First-principles data

compound	space group	case	theory	result
Ti4VMo3C4	R3m	-	DFT-PBEsol	N(E) within ~0.4 eV of E_F 0.824 states/eV per atom
Cs2FeF5	P4/mmm	-	DFT-r2SCAN	net spin moment 0.00 Bohr magnetons per atom
Sr2PtAu3	R-3m	-	DFT-PBEsol	lowest q = 0 optical phonon frequency ν_opt (minus sign if imaginary) 65.33 cm^-1
Zr2N	R-3m	-	BLYP	volume per atom 17.0 Å^3/atom
WMo3S8	P-6m2	applied [1-100]–[0001] shear of +3.38%	HSE06+D3(BJ)	calculated band-gap energy 1.21 eV
Ge3P4	Fd-3m	-	r²SCAN+SOC	ΔE_f 0.27 eV atom⁻¹
Ti4CN3	P-3m1	-	PET-OMat-S (machine-learned potential)	lowest q = 0 optical phonon frequency ν_opt (minus sign if imaginary) 119.6 cm^-1
ScAlN2	P3m1	-	DFT-r2SCAN	cell parameter a 3.305 Å; cell length c 10.47 Å; volumetric mass density 3.351 g/cc; average nearest-neighbour interatomic distance 1.953 Å; shortest Sc nearest-neighbour distance 2.026 Å; longest Sc–neighbour distance in the first coordination sphere 2.158 Å